DFT results

one-shot HSE06 on r2SCAN+rVV10 orbitals and geometries gives a substrate-free ZrO<sub>2</sub> film 6 cation layers thick, cut parallel to the (001) plane of the tetragonal P42/nmc crystal (indices defined for lattice constants 3.6, 3.6, 5.2 Å, nothing adsorbed) (remark: this method missed its lab check; the k-mesh can miss a band edge) an ionisation potential from the bulk valence band maximum averaged over the two faces of 8.84 eV.

r2SCAN+rVV10 predicts that the band of the torsion of OH bonded to Si (2 modes per cell) at the reacting site after the step O-H* + Hf(OMe)4 → O-Hf(OMe)3* + MeOH on hydroxylated α-cristobalite SiO<sub>2</sub>(101) (single silanols, 4.9 OH/nm²) (A<sub>cell</sub> = 1.6 nm²) (remark: not checked against measurements; the product may have lower forms) has an infrared band strength per cell for out-of-plane polarisation of 15 km/mol.

r2SCAN ΔSCF on r2SCAN+rVV10 geometries predicts that a surface Y atom (bonded to 5 O; 0.8 Å below the surface's top heavy atom; one of 12 alike) of bare (111) surface of cubic bixbyite Y<sub>2</sub>O<sub>3</sub> (remark: its lab check passed, but had no case like this; its calibration, in a metal, may not carry over; less sure for a transition metal in a compound) has an Y 3d5/2 ionization potential (IP, relative to vacuum, aligned to one experimental line) of 160.79 eV.

r2SCAN-D4//ωB97X-D3(BJ) gives gaseous GeCl3(NSi2H6) (name: trichloro(disilylamino)germane) (remark: not checked against measurements) a vertical IP of 9.66 eV, an adiabatic ionization energy of 9.18 eV, a VEA of 0.39 eV, an adiabatic electron affinity (EA_a) of 1.85 eV and a vertical electron detachment energy of the anion of 3.55 eV.

PBE0-D3(BJ)//ωB97X-D3(BJ) predicts that the reaction AuCl(C<sub>2</sub>H<sub>4</sub>)(g) + e⁻ → Au(C<sub>2</sub>H<sub>4</sub>)⁺(g) + Cl(g) + 2e⁻ (remark: not checked against measurements) has a reaction threshold energy from thermochemistry at 0 K of 11.27 eV.

optB88-vdW//r2SCAN+rVV10 gives the reaction BuPO3H2 → O2P(OH)Bu* + H* (by O-H scission; BuPO3H2 = butylphosphonic acid) on bare molybdenum(110) (slab cell with a surface area of 1.12 nm²) (remark: r2SCAN+rVV10 missed its lab check on barriers) an energy barrier with respect to the adsorbed state of 0.14 eV and a ΔE‡ relative to the separated reactants of -1.70 eV.

transition-state theory on PBE0-D3(BJ) predicts that the gas-phase reaction Pd(dmap)2 + H2O → Pd(OH)(dmap) + Hdmap (dmap: 1-dimethylamino-2-propoxo) (remark: not checked against measurements; the saddle lies below the separated products; the barrier from the reactants' complex may be much higher) has a base-10 logarithm of the per-molecule reaction rate in s⁻¹ at 200 °C and p(co-reactant) = 100 Pa of -7.7, a base-10 logarithm of the per-molecule reaction rate in s⁻¹ at 300 °C and p(co-reactant) = 100 Pa of -4.6 and a base-10 logarithm of the per-molecule reaction rate in s⁻¹ at 400 °C and p(co-reactant) = 100 Pa of -2.3.

B2GP-PLYP-D3(BJ)//ωB97X-D3(BJ) predicts that gaseous OF2 (name: oxygen difluoride) (remark: not checked against measurements) has a vertical IP of 13.44 eV, an adiabatic electron affinity EA_ad (pronounced bond stretching in the anion) of 2.58 eV and an anion vertical detachment energy (anion greatly stretched) of 4.12 eV.

HSE06 on r2SCAN geometries predicts that InP (F-43m) at a substitutional Te doping level of 7.3×10²⁰ cm⁻³ (P-site dopant fraction x = 3.7%) (periodic doping, neutral charge state, lattice vectors held at pristine r2SCAN+rVV10 values, SOC off) (remark: this method missed its lab check; the sampled k-points may miss some valleys) has an absorption-edge upshift ΔE (undoped host + jellium, same electron concentration n) of 1.085 eV, an optical mass m<sub>opt</sub> with the donors replaced by host atoms and jellium at the same free-electron count of 0.271 m0 and an unscreened Drude plasma energy with the dopants replaced by jellium at the same free-electron density of 1.92 eV.

PBE0-D3(BJ)/SMD//B3LYP-D4 with no outer waters predicts that the aqueous conversion of [Cu(C7H6N2)(H2O)2]⁺ (distorted T-shaped, singlet, ligand bound by 1 ring N, protonated at ring N) to [Cu(C7H6N2)(H2O)3]⁺ (tetrahedral, singlet, ligand bound by 1 ring N, protonated at ring N) (balanced by liquid water; ligand, in any protonation state: benzimidazole) (remark: not checked against measurements) has a standard Gibbs energy change at 25 °C of 15.7 kJ/mol.

DFT-r2SCAN predicts that interstitial O in amorphous Ga-Zn oxide (Ga:Zn = 1:2) (at a site where it rests at charge 0 as a peroxide ion, with O bonded to Zn at 1.97 Å, Ga at 2.21 Å, Zn at 2.24 Å, and O bonded to Zn at 1.93 Å, Zn at 2.00 Å) (remark: a learned potential made the glass; not checked against measurements, and a related check on crystals missed; one site in one model; includes a lasting rearrangement of the glass) has a charge-state transition level (-2/0) referenced to the VBM of 0.64 eV.

PBE0-D3(BJ)/SMD//B3LYP-D4 with 12 explicit outer waters predicts that the dissociation of [Zn(C<sub>3</sub>H<sub>3</sub>O<sub>4</sub>)(H<sub>2</sub>O)<sub>5</sub>]⁺ into [Zn(C<sub>3</sub>H<sub>2</sub>O<sub>4</sub>)(H<sub>2</sub>O)<sub>4</sub>], H<sub>2</sub>O and H⁺ in water (ligand, in any protonation state: malonate) (remark: the same calculation in ωB97M-V/SMD missed its lab check; the method's mean absolute error on like measurements is 2.2 log units) has a pKa (25 °C) of 0.0.